| compound | symmetry | theory | result |
|---|---|---|---|
| Fe2PtAl3 | P4/mmm | r²SCAN | atomic volume 12.9 Å³/atom |
| Ir5Rh4 | Immm, #71 | r²SCAN | Rh 4d orbital occupancy per atom 8.1; DOS-weighted average of E − EF over occupied Rh 4d states -3.25 eV; Ir 5d orbital occupancy per atom 7.8; DOS-weighted average of E − EF over occupied Ir 5d states -3.91 eV |